Formula & System & Functional & Remark & Result \\
\hline
cubic diamond (C) & substitutional Sn adjacent to substitutional B (Sn$_\text{C}$–B$_\text{C}$), charge 0, spin 1/2, about C3v symmetry, nucleus: B with 3 C at 1.54 Å and 1 Sn at 1.94 Å, part of the defect and with the most spin & r2SCAN on HSE06 geometries & in a test radical the isotropic part was over 25% off the all-electron value & isotropic ¹¹B hyperfine coupling a 108 MHz; axial ¹¹B hyperfine coupling b (A∥ = a + 2b) 31.3 MHz \\
gas-phase dissociative electron attachment e⁻ + SbCl2(OSiMe3) → SbCl2 + OSiMe3⁻ & - & r2SCAN-D4//ωB97X-D3(BJ) & not checked against measurements & thermochemical threshold energy at 0 K 0.91 eV \\
(11$\bar{2}$0) face of 4H-SiC, initially bare, after adsorbing 3.7 HF per square nanometre & cell area 1.07 nm² & r2SCAN+rVV10 & from a provisional projection & mean ICOHP of the intact back bonds to C before the modification (surface Si bonded to 1 F of the added atoms) -8.46 eV; mean ICOHP of the intact back bonds to C after the modification (surface Si bonded to 1 F of the added atoms) -7.55 eV \\
pristine (0001) facet of β-phase Si$_3$N$_4$ & surface Si atom (bonded to H and 3 N; 0.2 Å below the adsorbate-free surface's top heavy atom; Si-N 1.74 to 1.77 Å; one of 2 alike) beside reacted trisilylamine (split into H6NSi3 (on N and Si) and 3 × H (on Si)), adsorbed at a surface density of 0.67 × 10¹⁴ per cm² & r2SCAN ΔSCF on r2SCAN+rVV10 geometries & its lab check passed, but had no case like this; the surface is metastable, as it has a lower form; other products may be lower & core-level Si 2p3/2 binding energy (from the vacuum level of the adsorbate-free surface, calibrated to one measured line) 106.95 eV; core-level Si 2p3/2 binding-energy shift (relative to the substrate's own line) 0.14 eV; initial-state part of the Si 2p3/2 shift (relative to the substrate's own line) 0.02 eV; final-state (screening) part of the Si 2p3/2 shift (relative to the substrate's own line) 0.12 eV \\
beryllium-doped Hf$_{0.5}$Zr$_{0.5}$O$_2$, antipolar orthorhombic phase (Pbca), 3.12% of cation sites doped, 1.56% of oxygen sites vacant as compensation & ε$_{xx}$ = ε$_{yy}$ = +2% referred to the polar phase's (001) plane, this phase's own lowest-energy orientation, one SQS realization, Zr$_{16}$Hf$_{15}$BeO$_{63}$ & r²SCAN & not checked against measurements & shortest edge of the pseudocubic cell 4.951 Å; middle edge of the pseudocubic cell 5.150 Å; longest edge of the pseudocubic cell 5.366 Å \\
pristine surface of amorphous Al$_2$O$_3$ & C atom (in CH3; bonded to 3 H, and to Al of the surface) of reacted SiMe3(NMe2) (split into C4H12NSi (on Al and O) and CH3 (on Al)), adsorbed at a surface density of 0.90 × 10¹⁴ per cm² & r2SCAN ΔSCF on r2SCAN+rVV10 geometries & not checked against measurements; one small patch, and a learned potential made the glass; other products may be lower & core-level C 1s binding-energy shift (relative to C bonded to 3 H and Si in gaseous SiMe3(NMe2)) -0.67 eV; initial-state part of the C 1s shift (relative to C bonded to 3 H and Si in gaseous SiMe3(NMe2)) 0.20 eV; final-state (screening) part of the C 1s shift (relative to C bonded to 3 H and Si in gaseous SiMe3(NMe2)) -0.87 eV \\
Ru(0001) with one hcp-bound O atom per four top-layer Ru atoms (2×2 periodicity) & Cl atom (bonded to Ge; one of 3 alike) of intact adsorbed GeCl4, adsorbed at a surface density of 0.99 × 10¹⁴ per cm² & r2SCAN+rVV10 & at best metastable, as a reacted form is lower & bond length Cl-Ge 2.12 Å; height above the adsorbate-free surface's top heavy atom 2.5 Å \\
dissociation of adsorbed HCHO into adsorbed HCO and H on C$_6$H$_6$-precovered Mo(110) (1.7 C$_6$H$_6$ per nm²) & A = 1.75 nm² & harmonic transition-state theory on optB88-vdW//rev-vdW-DF2 & the same calculation in rev-vdW-DF2 missed its lab check on clean surfaces' barriers & log10 of the forward rate constant in s⁻¹ (200 °C) 9.8; log10 of the forward rate constant in s⁻¹ (300 °C) 10.4; log10 of the forward rate constant in s⁻¹ (400 °C) 10.9; log10 of the backward rate constant in s⁻¹ (300 °C, per site at unit coverages) 5.4 \\